DFT results

r2SCAN meta-GGA gives a single interstitial Zn atom in a-Zr₂Al₂O₇ (charge +2, mean over cells' lowest sites) (remark: this method missed its lab check; a learned potential made the glass) a nearest-neighbour distance from Zn of 1.97 Å.

r2SCAN meta-GGA predicts that interstitial Zn at the Ga core of the 30° Shockley partial in cubic GaP (gallium(III) phosphide) [F4̄3m, #216] (Burgers vector 1/6⟨112⟩, line along ⟨110⟩, glide plane (111), core structure: glide set, with its core atoms paired along the line, one defect per 15.4 Å of line) has a shortest bond length of Zn at the dislocation core in the 0 charge state of 2.32 Å, a Löwdin charge on Zn at the dislocation core in charge state 0 of 1.29 e, a lowest-energy site to core center distance (q = 0) of 3.1 Å and an excess Voronoi cell volume in the defect-free core at its preferred segregation site (charge state 0) of 4.4 %.